The reaction Zr(NMe2)2* + 2 F* → Zr vacancy + ZrF2(NMe2)2(g) at a top Zr atom (originally bonded to 6 F) on ZrF<sub>4</sub>(100) in the β phase (1.54 nm² cell) was studied in RPBE//r2SCAN+rVV10 (remark: not checked against measurements; a state may be metastable), where its desorption energy of the etch product equals 0.14 eV.